According to r²SCAN, a Ni-on-In substitution in zinc-blende InP [F-43m] (charge -1, 2 unpaired electrons) has a Ni–P distance to the 4 nearest P neighbors of 2.31 Å and a stretching force constant between nickel and each of its 4 nearest phosphorus atoms of 4.2 eV/Å².